Calculated properties

indium gallium zinc oxide (ZnInGaO4) [R3m, No. 160], substitutional arsenic on the oxygen site, ordered configuration, O site (1 Ga, 3 Zn neighbors), charge state q = 0, 1 unpaired e⁻ / PBEsol / on-site force constant of As (softest direction) 10.4 eV/Å² / on-site force constant of As (intermediate direction) 12.2 eV/Å² / on-site force constant of As (stiffest direction) 13.0 eV/Å²